Computed values

r²SCAN+rVV10 gives a shorted capacitor of wurtzite Ga0.67Sc0.33N (0001) between N-ended VN(111) electrodes (8 cation planes thick, ordered alloy with zigzag chains of the rarer cation, rock-salt VN strained to fit the film, abrupt single-domain model) (remark: not checked against measurements) a lowest eigenvalue of the in-plane strain tensor of the electrode matched to the film (tension positive) of -1.2 % and an electrode ε1 (higher principal value, matched to film, tensile +) of -1.2 %.